[B1WC] Mg2Hg3Zn3Se8 (space group P3m1), on the lattice of Mg2Hg3Zn3S8: theoretical lowest direct bandgap = 1.036 eV